Calculated properties

compound; symmetry; method; result
hexagonal MgMn₂Se₃; P6₃/mcm; DFT-r2SCAN; "maximum altermagnetic spin splitting 1.04 eV; average AM spin splitting 0.165 eV; E(lowest non-altermagnetic order) − E(lowest altermagnetic order) 10.3 meV per magnetic atom"
tetragonal MoO₄Sb; I4₁md; r2SCAN+U; "maximum altermagnetic spin splitting 0.47 eV; average AM spin splitting 0.077 eV; E(lowest non-altermagnetic order) − E(lowest altermagnetic order) 4.5 meV per magnetic atom"
orthorhombic O₄OsSc; P2₁2₁2; DFT-r2SCAN; "maximum altermagnetic spin splitting 0.26 eV; average AM spin splitting 0.049 eV; E(lowest non-altermagnetic order) − E(lowest altermagnetic order) 0.7 meV per magnetic atom"
hexagonal ordered MnSe₀.₅S₀.₅; P6̄m2; DFT-r2SCAN; "maximum altermagnetic spin splitting 1.12 eV; average AM spin splitting 0.213 eV; E(lowest non-altermagnetic order) − E(lowest altermagnetic order) 55.8 meV per magnetic atom"
tetragonal BeO₉V₄; P4/n; r2SCAN+U; "maximum altermagnetic spin splitting 0.22 eV; average AM spin splitting 0.053 eV; E(lowest non-altermagnetic order) − E(lowest altermagnetic order) 0.0 meV per magnetic atom"
tetragonal F₆MnNi₂; P4₂/mnm; r2SCAN+U; "maximum altermagnetic spin splitting 0.15 eV; average AM spin splitting 0.056 eV; E(lowest non-altermagnetic order) − E(lowest altermagnetic order) 4.8 meV per magnetic atom"
Ni2PdF6; P42/mnm; r2SCAN+U; "maximum altermagnetic spin splitting 0.21 eV; average AM spin splitting 0.049 eV; E(lowest non-altermagnetic order) − E(lowest altermagnetic order) 4.3 meV per magnetic atom"
LiNbO3-type manganese titanate; -; DFT-r2SCAN; "maximum altermagnetic spin splitting 0.07 eV; average AM spin splitting 0.015 eV; E(lowest non-altermagnetic order) − E(lowest altermagnetic order) 4.7 meV per magnetic atom"
Mg4Ni2SiO8; I4/mmm; r2SCAN+U; "maximum altermagnetic spin splitting 0.63 eV; average AM spin splitting 0.081 eV; E(lowest non-altermagnetic order) − E(lowest altermagnetic order) 26.3 meV per magnetic atom"
monoclinic BiFNiO₂; Cc; DFT-r2SCAN; "maximum altermagnetic spin splitting 0.37 eV; average AM spin splitting 0.050 eV; E(lowest non-altermagnetic order) − E(lowest altermagnetic order) 20.2 meV per magnetic atom"
V2SiO4; Pnma; r2SCAN+U; "maximum altermagnetic spin splitting 0.03 eV; average AM spin splitting 0.003 eV; E(lowest non-altermagnetic order) − E(lowest altermagnetic order) 0.1 meV per magnetic atom"
tetragonal AsCu₂KMn₂Se₂; P4mm; DFT-r2SCAN; "maximum altermagnetic spin splitting 0.64 eV; average AM spin splitting 0.148 eV; E(lowest non-altermagnetic order) − E(lowest altermagnetic order) 0.3 meV per magnetic atom"
tetragonal barium monoferrite (BaFe₂O₄); I4₁/a; DFT-r2SCAN; "maximum altermagnetic spin splitting 0.80 eV; average AM spin splitting 0.284 eV; E(lowest non-altermagnetic order) − E(lowest altermagnetic order) 20.3 meV per magnetic atom"
LiMnO2; C2/c; r2SCAN+U; "maximum altermagnetic spin splitting 0.35 eV; average AM spin splitting 0.138 eV; E(lowest non-altermagnetic order) − E(lowest altermagnetic order) 0.0 meV per magnetic atom"
orthorhombic FeMnO₈P₂; Pmc2₁; r2SCAN+U; "maximum altermagnetic spin splitting 0.13 eV; average AM spin splitting 0.015 eV; E(lowest non-altermagnetic order) − E(lowest altermagnetic order) 1.1 meV per magnetic atom"
orthoferrite ytterbium ferrite; Pnma; DFT-r2SCAN; "maximum altermagnetic spin splitting 0.09 eV; average AM spin splitting 0.012 eV; E(lowest non-altermagnetic order) − E(lowest altermagnetic order) 0.1 meV per magnetic atom"
tetragonal cobalt trifluoride (CoF₃); I4₁/a; r2SCAN+U; "maximum altermagnetic spin splitting 0.27 eV; average AM spin splitting 0.057 eV; E(lowest non-altermagnetic order) − E(lowest altermagnetic order) 7.5 meV per magnetic atom"
GeRuO4; I41md; DFT-r2SCAN; "maximum altermagnetic spin splitting 0.52 eV; average AM spin splitting 0.104 eV; E(lowest non-altermagnetic order) − E(lowest altermagnetic order) 31.4 meV per magnetic atom"
hexagonal nickel(II) oxide (NiO); P6₃/mmc; r2SCAN+U; "maximum altermagnetic spin splitting 0.15 eV; E(lowest non-altermagnetic order) − E(lowest altermagnetic order) 11.2 meV per magnetic atom"
orthorhombic MnO₂Sr; Pna2₁; DFT-r2SCAN; "maximum altermagnetic spin splitting 0.05 eV; average AM spin splitting 0.008 eV; E(lowest non-altermagnetic order) − E(lowest altermagnetic order) 17.0 meV per magnetic atom"
monoclinic MnO₅PTi; C2/c; r2SCAN+U; "maximum altermagnetic spin splitting 0.04 eV; average AM spin splitting 0.011 eV; E(lowest non-altermagnetic order) − E(lowest altermagnetic order) 1.5 meV per magnetic atom"
BaMn2BiAs; I4mm; DFT-r2SCAN; "maximum altermagnetic spin splitting 0.42 eV; average AM spin splitting 0.108 eV; E(lowest non-altermagnetic order) − E(lowest altermagnetic order) 13.3 meV per magnetic atom"
orthorhombic sodium nickel fluoride (NaNiF₃); Pnma; DFT-r2SCAN; "maximum altermagnetic spin splitting 0.05 eV; average AM spin splitting 0.004 eV; E(lowest non-altermagnetic order) − E(lowest altermagnetic order) 9.7 meV per magnetic atom"
β-Fe₂O₅P; -; r2SCAN+U; "maximum altermagnetic spin splitting 0.56 eV; average AM spin splitting 0.206 eV; E(lowest non-altermagnetic order) − E(lowest altermagnetic order) 25.6 meV per magnetic atom"
orthorhombic FeLiO₄Si; C222₁; DFT-r2SCAN; "maximum altermagnetic spin splitting 0.15 eV; average AM spin splitting 0.023 eV; E(lowest non-altermagnetic order) − E(lowest altermagnetic order) 0.3 meV per magnetic atom"
tetragonal iron antimonate (FeSbO₄); I4₁md; r2SCAN+U; "maximum altermagnetic spin splitting 0.59 eV; average AM spin splitting 0.126 eV; E(lowest non-altermagnetic order) − E(lowest altermagnetic order) 14.1 meV per magnetic atom"
alpha-silver(II) fluoride; Pbca; DFT-r2SCAN; "maximum altermagnetic spin splitting 0.17 eV; average AM spin splitting 0.032 eV; E(lowest non-altermagnetic order) − E(lowest altermagnetic order) 0.9 meV per magnetic atom"
monoclinic Mn₂O₅P; C2/c; r2SCAN+U; "maximum altermagnetic spin splitting 0.29 eV; average AM spin splitting 0.067 eV; E(lowest non-altermagnetic order) − E(lowest altermagnetic order) 0.0 meV per magnetic atom"
monoclinic F₂Li₃MnO₂; Cc; r2SCAN+U; "maximum altermagnetic spin splitting 0.76 eV; average AM spin splitting 0.301 eV; E(lowest non-altermagnetic order) − E(lowest altermagnetic order) 9.3 meV per magnetic atom"
tetragonal O₄TcTi; I4₁md; DFT-r2SCAN; "maximum altermagnetic spin splitting 0.63 eV; average AM spin splitting 0.138 eV; E(lowest non-altermagnetic order) − E(lowest altermagnetic order) 4.0 meV per magnetic atom"
orthorhombic cobalt pyrovanadate (Co₂V₂O₇); Fdd2; r2SCAN+U; "maximum altermagnetic spin splitting 0.29 eV; average AM spin splitting 0.042 eV; E(lowest non-altermagnetic order) − E(lowest altermagnetic order) 0.2 meV per magnetic atom"
Han purple (BaCuSi₂O₆); I4₁/acd; DFT-r2SCAN; "maximum altermagnetic spin splitting 0.03 eV; average AM spin splitting 0.006 eV; E(lowest non-altermagnetic order) − E(lowest altermagnetic order) 0.1 meV per magnetic atom"